DFT results

* saddle point for the gas-phase Al(C2H5)3 + HCl → Al(C2H5)2Cl + C2H6 protonolysis reaction, singlet reaction channel: ωB97X-D3(BJ) magnitude of ν_imag 512 1/cm, sum of Hirshfeld charges on the atoms of the first reactant -0.05 e
* Cl-terminated Si(100)-(2×1), one Cl per surface dimer atom, PH3 adsorbed, 1.18 nm² supercell, gas pressure 10 Pa: transition-state theory on ωB97M-V//r²SCAN+rVV10 (remark: not checked against measurements) lg θeq for molecular adsorption at 250 °C, with no reactions considered -8.3
* trisilylamine adsorbed on Mo(110), with half a layer of O in threefold hollows (2×1), coverage 0.89 per nm², reacted: split into Si3NH6 (on Mo and O) and 3 × H (on Mo), 3 Si-H bonds opened: r²SCAN+rVV10 (remark: not checked against measurements; other products may be lower) energy of reactive adsorption from the gas phase, negative for exothermic adsorption -3.54 eV
* SiO2(101) (α-cristobalite, 4.9 single silanols/nm²), band of the antisymmetric Si-O stretch of O bonded to two Si (one mode per cell) at the reacting site after the step O-H* + SiMe3Cl → O-SiMe2Cl* + CH4, cell covering 1.6 square nanometres: rev-vdW-DF2 (remark: not checked against measurements; the product may have lower forms) surface-normal component of the infrared intensity per cell 320 km/mol
* GaN, erbium at the gallium position, charge state 0, 1×10²⁰ defects per cm³: r²SCAN + T-matrix and Boltzmann transport (remark: this method missed its lab check) average defect scattering rate of 1 THz phonons from the force-constant difference alone 0.14 ns⁻¹, average defect scattering rate of 1.5 THz phonons from the force-constant difference alone 0.79 ns⁻¹, average defect scattering rate of 2 THz phonons from the force-constant difference alone 2.9 ns⁻¹, average defect scattering rate of 3 THz phonons from the force-constant difference alone 31 ns⁻¹, average defect scattering rate of 4 THz phonons from the force-constant difference alone 79 ns⁻¹, average defect scattering rate of 6 THz phonons from the force-constant difference alone 19 ns⁻¹
* t-ZrO2:Gd (P42/nmc) with 12.5% Gd on the cation sublattice and 3.12% charge-compensating V_O on the O sublattice, epitaxially strained to the (001) plane of the polar phase at 0% biaxial strain, in its own lowest-energy orientation, single Zr28Gd4O62 SQS: DFT-LDA (remark: the same calculation in r2SCAN+rVV10 missed its lab check) mean strain-clamped static permittivity, electronic plus ionic 37.3, strain-clamped static relative permittivity normal to the film, fourfold axis perpendicular to the film normal 35.7, minimum principal value of the static relative permittivity tensor at fixed strain 33.3, intermediate principal value of the clamped static dielectric tensor 34.6, largest eigenvalue of the static dielectric tensor at fixed strain 44.0
* tetragonal (P42/nmc) Hf0.5Zr0.5O2 with B on 12.5% of the cation sites and compensating vacancies on 3.12% of the O sites, stress-free, one quasi-random Hf14Zr14B4O62 cell: r²SCAN+rVV10 (remark: the tetragonal cell is distorted, and is tetragonal only on average; the cell is held, and may deform if free) effective polar phonon frequency ω_eff 277 1/cm
* BN (F-43m), Cr on B's site, charge +1, 2 unpaired electrons: HSE (remark: from a small supercell, whose images affect the defect strongly) Cr self-force constant (same in all directions) 39.0 eV/Å²
* clean W(110) surface versus an a-TiO2 surface with 4.1 OH groups per nm², initial uptake of tetrakis(dimethylamido)hafnium after the inhibitor 3-hexyne (100 Pa; a layer with a one-molecule gap in each cell wherever it stays), precursor pressure at the surface 10 Pa: transition-state theory on rev-vdW-DF2//r²SCAN+rVV10 (no better than guessing on published processes) (remark: this method missed its lab check on sticking probabilities; first steps on ideal surfaces, not a film's selectivity; one patch of a glass that a learned potential made; this approach missed its lab check on selectivity; uptake on TiO2 is rough; uptake on W(110) is rough) log10 of the ratio of the uptake rate on W(110) to that on TiO2 at 150 °C -10.4, log10 of the ratio of the uptake rate on W(110) to that on TiO2 at 250 °C -10.5, log10 of the ratio of the uptake rate on W(110) to that on TiO2 at 350 °C -10.5
* gas-phase reaction e + RuI → I⁺ + Ru + 2e: ωB97M-V//ωB97X-D3(BJ) (remark: not checked against measurements; includes a large, rough spin-orbit shift; an atom's spin-orbit lowering may be too small) thermodynamic energy threshold E_thr at 0 K 13.04 eV
* Al0.75Sc0.25N, layered hexagonal, buckling suppressed by constraint, cation-site dopants Zn (8.33%) and Si (8.33%), zero pressure, one Al28Sc12Si4Zn4N48 SQS: r²SCAN+rVV10 effective coordination number of aluminum 4.5, average bond distance of Al to its bonded neighbors 1.959 Å, effective coordination number of silicon 4.2, average bond distance of Si to its bonded neighbors 1.830 Å, effective coordination number of scandium 4.8, average bond distance of Sc to its bonded neighbors 2.107 Å
* polar orthorhombic ZrO2 doped with 6.25% Y (cation-site basis) with both compensating (1.56%) and uncompensated (3.12%) vacancies on the O sites, σ = 0, Zr30Y2O61 SQS (one configuration), homogeneous P reversal through P4_2/nmc: r²SCAN (remark: the same calculation in r2SCAN+rVV10 missed its lab check; real films switch at far lower fields) theoretical intrinsic coercivity from the steepest slope of the polarization-reversal path, forward 8.5 MV/cm, Ec,int from the path's maximum slope, backward direction 5.6 MV/cm
* clean Ru(0001), band of the antisymmetric B-Cl stretch of Cl bonded to B and Ru (mixed with the Ru-B stretch of B bonded to two Cl and three Ru; one mode per cell) at the reacting site after the step BCl3 → BCl2* + Cl*, cell covering 1.0 square nanometres: GGA-PBEsol (remark: the product may have lower forms) average interatomic distance in the bonds that stretch 1.875 Å
* polar orthorhombic (Pca21) HfO2 with Al on 6.25% of the cation sites and Ta on 6.25% of the cation sites, stress-free, one quasi-random Hf28Al2Ta2O64 cell: HSE06 on r²SCAN+rVV10 geometries (remark: not checked against measurements) calculated electronic band gap (counting any defect levels) 5.4 eV
* OH-terminated amorphous InGaZnO4 (6.9 OH nm⁻²), surface Ga atom (bonded to 5 O; 4.4 Å below the adsorbate-free surface's top heavy atom) beside reacted SiMe3Cl (split into C3H9Si (on O) and Cl (on In)), 0.86 nm⁻² coverage: HSE06 ΔSCF on r²SCAN+rVV10 geometries (remark: its lab check passed, but had no case like this; one small patch, and a learned potential made the glass; the surface is metastable, as it has a lower form; its calibration, in a metal, may not carry over; other products may be lower) Ga 2p3/2 BE (vs. E_vac of the adsorbate-free surface, one-point calibration to experiment) 1122.20 eV
* amorphous In-Ga-Zn oxide (In:Ga:Zn = 1:2:1), O atom (neighbours Ga at 1.81 Å (which has 4 O), Zn at 1.90 Å (3 O), In at 2.04 Å (5 O); 3.02 Å from the defect) at an O vacancy (charge +1; the missing O was bonded to 1 Ga and 3 Zn; nearest metals Zn at 1.8 Å, Zn at 1.8 Å, Zn at 2.1 Å, Ga at 2.7 Å and In at 3.5 Å): LAK on r²SCAN geometries (remark: a learned potential made the glass; it may ionize in a larger cell; this form is never the stable one in HSE06) s-orbital spin population in the atom's PAW sphere 0.007 electrons, α minus β p-electron population in the atom's PAW sphere 0.031 electrons